Computed values

Compound & Symmetry & Functional & Result \\
\hline
triclinic Ir1 O9 P3 & P$\bar{1}$ & r2SCAN & C24 -6.0 GPa; C25 -12.6 GPa; C26 1.6 GPa; C34 3.2 GPa; C35 -13.2 GPa; C36 -6.4 GPa \\
monoclinic As4 Hf2 Ni2 Pd2 Ti1 & Pm & r2SCAN & C46 4.4 GPa \\
orthorhombic Fe1 Ru2 Ta3 & Cmmm & r2SCAN & C44 90.1 GPa; C55 94.1 GPa; C66 74.0 GPa \\
tetragonal Rh1 Ta4 & I4/m & r2SCAN & C16 -1.8 GPa \\